Formula; Symmetry; System; Functional; Remark; Result
silicon (Si); P6₃/mmc, No. 194; cleavage fracture on (0001) planes, hexagonal-diamond structure, cut between atomic planes 2.37 Å apart, reconstructed in a cell of 3.83 × 6.63 Å; PBEsol on rescaled r2SCAN geometries; "not checked against measurements; may depend on the slab's thickness"; relaxed W_sep (two-surface total, lowest-energy r2SCAN geometry found) 2.79 J m-2
ruthenium (Ru); P6₃/mmc, No. 194; (0001) cleavage with Fe replacing Ru atoms at the fracture plane, Fe areal density 3.95 nm⁻², i.e. 1 per 4 in-plane primitive cells, uncharged cell, interlayer spacing 2.13 Å at the cut; r2SCAN+rVV10 on r2SCAN geometries; not checked against measurements; relaxed work of separation W_sep (both surfaces combined) 6.22 J m-2
ZrO2; P42/nmc; cleavage on the (101) plane, tetragonal structure, cut between atomic planes 1.17 Å apart, with O outermost on both sides; DFT-r2SCAN; not checked against measurements; "work of cleavage into two relaxed (1×1) surfaces 2.53 J m-2; unrelaxed work of separation (both surfaces combined) 2.77 J m-2; theoretical cohesive strength for rigid-block separation 24.7 GPa; displacement jump at peak traction 0.39 Å; rigid decohesion energy per bond crossing the cleavage plane 0.99 eV"
iridium (Ir); Fm3̄m, No. 225; (111) cleavage with In replacing Ir atoms at the fracture plane, In areal density 3.91 nm⁻², i.e. 1 per 4 in-plane primitive cells, uncharged cell, interlayer spacing 2.22 Å at the cut; r2SCAN+rVV10 on r2SCAN geometries; not checked against measurements; relaxed work of separation W_sep (both surfaces combined) 4.89 J m-2